Simulation summary

We ran B3LYP-D4/C-PCM on the first transition state for acid hydrolysis with H3O⁺ of the In-P bond between In(OH)2(H2O) and PH2 in an InP cluster model, in water (6 further explicit waters, etchant at 1 mol/L, hydrolysis; at this point: H transfer) and found that its In(central)–P(leaving) bond length is 2.530 angstrom and its magnitude of the imaginary frequency ν‡ is 1118 cm⁻¹.
When the first intermediate of aqueous H2O2-driven oxidation of the In-P bond of In(OH)2(H2O)-PH2, an InP cluster model (no further explicit waters, etchant at 1 mol/L, multistep oxidation; at this point: with the bond whole and no new group other than water on the metal) is calculated with B3LYP-D4/C-PCM, the In(central)–P(leaving) bond length is 2.607 angstrom.